Computed values

COOH(ads) on Ru(0001) at a preadsorbed hfac coverage of 1.3 nm⁻², 1.59 nm² cell, hfac: hexafluoroacetylacetonate by r2SCAN+rVV10//rev-vdW-DF2 (remark: the same calculation in rev-vdW-DF2 missed its lab check on clean surfaces; the clean surface's cell may differ in width) -> change in adsorption energy from the clean surface (positive if weaker) -0.08 eV